compound & case & functional & remark & ⁶⁷Zn principal hyperfine coupling constant (smallest in magnitude) [MHz] & intermediate-magnitude principal value of the ⁶⁷Zn hyperfine tensor [MHz] & ⁶⁷Zn principal hyperfine coupling constant (largest in magnitude) [MHz] \\
\hline
ZnO & nitrogen–sodium defect pair ($\mathrm{N_{O}}$–$\mathrm{Na_{Zn}}$), charge +2, spin 1, about C1 symmetry, nucleus: Zn with 3 O at 1.92 to 1.94 Å and 1 N at 2.10 Å, 2.1 Å from the atom with the most spin & HSE & the isotropic part lacks core polarization & 0.99 & 1.18 & 11.7 \\